Simulation summary

Formula, Symmetry, Theory, Atomic volume [Å³/atom]
BeMgTe4Zn2, Pm, vdW-DF2, 30.9
H4IP, P4/nmm, rVV10, 15.2
Ag3Co5, Cmmm, LDA, 12.4
CrIrTi2, P4/mmm, HSE, 14.0
monoclinic cobalt monogermanide, C2/m, LDA, 12.6
Bi3SbSe2Te4, Pm, rev-vdW-DF2, 32.4
Ba4Br5Sb, C2/m, r²SCAN, 40.8
Pt3In2Sb, Cmcm, PET-MAD-S 1.6 (machine-learned potential), 20.4